PdMg2(100) surface in I4/mcm, 12.6 Å film by HISS → calculated Eg 0.00 eV